Simulation summary

When Sb incorporated on the Sn sublattice (site 1 of 2) in rhombohedral ordered Si0.5Ge0.25Sn0.25 in R3m, no. 160 (1-in-8 replacement) is calculated with PET-MAD-S 1.6 (machine-learned potential), the substitution energy is 0.27 eV.

When Cd incorporated on the Mg sublattice in trigonal MgYZn in P31m, no. 157 (1-in-9 replacement) is calculated with r²SCAN, the substitution energy is -0.34 eV.

When Mg incorporated on the Sb sublattice in monoclinic BaAgSbSe3 in P21/m, no. 11 (1-in-4 replacement) is calculated with SevenNet-0 (machine-learned potential), the substitution energy is -1.88 eV.

We ran r²SCAN on Mn incorporated on the Nb sublattice in tetragonal Ta2NbSi2 in P4/mbm, no. 127 (1-in-6 replacement) and found that its substitution energy is 0.46 eV.

When Zr incorporated on the Y sublattice (site 1 of 3) in hexagonal Y7Rh3 in P63mc, no. 186 (1-in-28 replacement) is calculated with MS-PBEl (remark: doubtful: it includes the strain energy of another functional's geometry), the substitution energy is 0.28 eV.

We ran GGA-PBEsol on Sn incorporated on the In sublattice in orthorhombic Pd8In2Bi in Cmmm, no. 65 (1-in-6 replacement) and found that its substitution energy is -0.35 eV.

We ran GGA-PBEsol on Se incorporated on the Te sublattice in cubic Au3NbTe4 in P-43m, no. 215 (1-in-16 replacement) and found that its substitution energy is -0.21 eV.

When Mg incorporated on the Ag sublattice (13-fold site) in tetragonal Ag2Cu3 in P4/nmm, no. 129 (1-in-16 replacement) is calculated with BEEF-vdW, the substitution energy is -0.60 eV.

When S substituting for Br (site 1 of 3) in KTl4Br5 in Immm (1 in 15) is calculated with HSE06 (remark: doubtful: it includes the strain energy of another functional's geometry), the substitution energy is 2.89 eV.

We ran HSE06+D3(BJ) on In incorporated on the Sn sublattice (site 2 of 2) in monoclinic ZrNbSn2S8 in Pm, no. 6 (1-in-8 replacement) and found that its substitution energy is -0.32 eV.

We ran GGA-PBEsol on Pt incorporated on the Ag sublattice in monoclinic Ag2CO3 (1-in-12 replacement) and found that its substitution energy is 1.23 eV.

When Al substituting for Zn (next to 4 Pt and 4 Zn) in ZrPtZn2 in F-43m (1 in 16) is calculated with HSE06 (remark: doubtful: it includes the strain energy of another functional's geometry), the substitution energy is -0.92 eV.

We ran GGA-PBEsol on Si incorporated on the C sublattice in hexagonal Ti4AuZnC2 in P-6m2, no. 187 (1-in-8 replacement) and found that its substitution energy is 3.28 eV.

When Ir substituting for Hf in 1T-HfS2 in P-3m1 (1 in 9) is calculated with r²SCAN (remark: doubtful: it includes the strain energy of another functional's geometry), the substitution energy is 5.38 eV.

We ran AM05 on Bi incorporated on the Se sublattice (site 4 of 6) in triclinic TeSe3O in P1, no. 1 (1-in-18 replacement) (remark: doubtful: it includes the strain energy of another functional's geometry) and found that its substitution energy is 0.74 eV.

We ran AM05 on Pd on a lattice site in hcp Ag (1-in-36 replacement) (remark: doubtful: it includes the strain energy of another functional's geometry) and found that its substitution energy is -0.11 eV.

We ran HSE06 on Ga substituting for Ca (6-fold site) in Ca5Ir3O12 in P-62m (1 in 10) and found that its substitution energy is 3.57 eV.

When Sn substituting for Ge (5-fold site) in LaCoGe3 in I4mm (1 in 15) is calculated with rev-vdW-DF2 (remark: doubtful: it includes the strain energy of another functional's geometry), the substitution energy is 0.55 eV.

When Bi incorporated on the Ti sublattice in cubic Ti3Sn in Pm-3m, no. 221 (1-in-24 replacement) is calculated with GGA-PBEsol, the substitution energy is 0.72 eV.

When Sr incorporated on the La sublattice (3-fold site) in orthorhombic La5Pt2Sn in Fmmm, no. 69 (1-in-20 replacement) is calculated with r²SCAN+rVV10, the substitution energy is 0.36 eV.

We ran rVV10 on Ag incorporated on the Sn sublattice (next to 3 Br and 3 I) in trigonal Sn3Br2I4 in P-3m1, no. 164 (1-in-12 replacement) and found that its substitution energy is 1.67 eV.

When Hg substituting for Ga (site 1 of 2) in Cs3GaP2 in P21/c (1 in 8) is calculated with GGA-PBEsol (remark: doubtful), the substitution energy is 1.20 eV.

We ran r²SCAN on Cr incorporated on the Fe sublattice in edgarite (Nb3FeS6) in P6322, no. 182 (1-in-4 replacement) (remark: doubtful: the run may have ended in a false, metastable or unconverged electronic or spin state) and found that its substitution energy is -1.48 eV.

We ran r²SCAN+D3(BJ)-ATM on Se incorporated on the Nb sublattice in cubic double perovskite Sr2AlNbO6 (1-in-4 replacement) (remark: doubtful: it includes the strain energy of another functional's geometry) and found that its substitution energy is 9.81 eV.

When As incorporated on the Sn sublattice (site 5 of 6) in monoclinic Sn3Ge3Si in Cm, no. 8 (1-in-18 replacement) is calculated with r²SCAN+SOC (remark: doubtful: it includes the strain energy of another functional's geometry), the substitution energy is 0.55 eV.

We ran r²SCAN+SOC on Na incorporated on the Ba sublattice in tetragonal Ba2Nb5O9 in P4/mmm, no. 123 (1-in-4 replacement) and found that its substitution energy is 2.22 eV.

We ran vdW-DF3-opt1 on Pd substituting for Pt (next to 6 Bi) in Pt2Bi3Te in P-3 (1 in 12) (remark: doubtful: it includes the strain energy of another functional's geometry) and found that its substitution energy is 0.18 eV.

We ran mBEEF on Be incorporated on the Al sublattice (next to 4 As) in tetragonal ordered AlP0.25As0.75 in P-4m2, no. 115 (1-in-16 replacement) (remark: doubtful: it includes the strain energy of another functional's geometry) and found that its substitution energy is 1.68 eV.

We ran r²SCAN on Al substituting for Fe (next to 3 Co, 7 Fe and 4 Ge) in Fe4CoGe2 in R-3m (1 in 16) and found that its substitution energy is 0.03 eV.

We ran r²SCAN on Bi incorporated on the Se sublattice (4-fold site) in orthorhombic CaY2Se4 in Imma, no. 74 (1-in-32 replacement) and found that its substitution energy is 3.55 eV.

We ran SevenNet-l3i5 (machine-learned potential) on Cu substituting for Zn (site 2 of 2) in Ti12AgZn3 in P4/mmm (1 in 6) and found that its substitution energy is 0.46 eV.

When As incorporated on the S sublattice in monoclinic CuAlSSe in Cc, no. 9 (1-in-10 replacement) is calculated with PET-OMat-S (machine-learned potential), the substitution energy is 1.69 eV.